## Hf7ZrO16 (space group I-4m2, no. 119), neutral Hf vacancy defect, site 2a at 0 0 0, Hf-rich
r2SCAN results
formation energy: 14.50 eV

## BaPtSb (space group P-6m2), neutral Sb vacancy, Sb-rich
r²SCAN+rVV10 results
remark: ends as Pt on Sb's site beside a vacancy of Pt
formation energy: 2.71 eV

## Ba2Mg3F10 (space group C2/m), neutral Mg vacancy, site 4i at 0.32 0 0.98, Mg-rich
r2SCAN results
formation energy: 13.28 eV

## Ga3AlN4 (space group Cm), neutral Ga vacancy, site 2a at 0.25 0 0.58, Ga-rich
r2SCAN results
formation energy: 7.46 eV